Computed values

r2SCAN+rVV10 predicts that a single Sb adatom at a densely packed step edge of Ag(100) has a closest Ag contact distance at the base of the step of 2.80 Å, a qB at the foot of the step of -0.04 e and a Hirshfeld local magnetic moment magnitude at the bottom of the step of 0.00 Bohr magnetons.